Task: estimate the DFT (r2SCAN) result for trigonal Ca2MgH6 [P-3m1].
Answer: volume 10.3 Å³ per atom

Task: estimate the DFT (r2SCAN) result for CuNbF6 [P-31c].
Answer: density 4.22 g/cm³, energy above competing phases 28 meV/atom and cohesive energy 4.77 eV/atom

Q: What does r²SCAN+rVV10 give for rhombohedral Sr2AsI [R-3m]?
A: The density is 4.42 g/cm³, the energy above competing phases is -57 meV/atom and the cohesive energy is 3.81 eV/atom.

Q: What does RPBE against the same structure give for LaNiIn [P-62m] (compare: structure)?
A: The energy in RPBE above the lower structure in its try's report is 16 meV per atom.

Q: What does DFT (r2SCAN) give for tetragonal Pd2CuAg5 [P4/mmm]?
A: The formation energy is -0.04 eV per atom.

Task: estimate the DFT (r2SCAN) result for the (011) surface of Th3Cu4Ge4 [Immm].
Answer: adsorption energy of whole CH4 in r2SCAN -0.26 eV

Task: estimate the DFT code (LDA) result for ⅔ CN + ⅓ Br on the Si face of 3C-SiC(111).
Answer: grafting energy -0.0519 eV per site, ionisation potential 9.38 eV and electron affinity 8.07 eV

Q: What does hybrid DFT (HSE06) give for orthorhombic calcium stannate (CaSnO3) [Pnma]?
A: The computed band gap is 4.19 eV.
Experiment gives CaSnO3 (Pnma) a band gap of 4.4 eV (orthorhombic perovskite).

Task: estimate the r²SCAN+rVV10 result for AgSb2Te4 [R3m].
Answer: density 6.96 g/cm³, cohesive energy 2.73 eV/atom and states at Fermi level 0.557 per eV per atom

Q: What does VASP (PBEsol with hybrid band edges) give for ZnTe:Li (N_Li = 10^16 cm⁻³, T_growth = 570 °C, anion share = 1)?
A: The log10 of the holes per cm³ is 16.33, the log10 of the solubility per cm³ is 19.99 and the supersaturation is -0.758 eV.

Q: What does r²SCAN+rVV10 give for tetragonal La3Ni4Si4 [I4/mmm]?
A: The density is 6.39 g/cm³, the energy above competing phases is 29 meV/atom, the cohesive energy is 5.43 eV/atom and the states at Fermi level is 0.77 per eV per atom.

Task: estimate the DFT (r2SCAN) result for the (0001) face of rhombohedral Ag11Sb [R-3m].
Answer: surface energy 0.53 J/m²

Q: What does DFT (r2SCAN) give for rhombohedral Ca3Ni8Rh [R-3m]?
A: The net magnetic moment is 0.32 μB per atom.

Task: estimate the DFT (r2SCAN) result for the (101) face of monoclinic Ba2PdAu [P21/m].
Answer: surface energy 0.47 J/m²

Task: estimate the DFT (r2SCAN) result for hexagonal ThNi2Al3 [P6/mmm].
Answer: computed band gap 0.00 eV
When ThNi2Al3 (P6/mmm) is measured, the band gap is 0 eV (Haucke compound, a metal, no gap).

Q: What does VASP (PBEsol with hybrid band edges) give for WS2:Nb (N_Nb = 10^20 cm⁻³, T_growth = 1100 °C, anion share = 0.9)?
A: The log10 of the holes per cm³ is 18.94, the log10 of the solubility per cm³ is 20.57 and the supersaturation is -0.533 eV.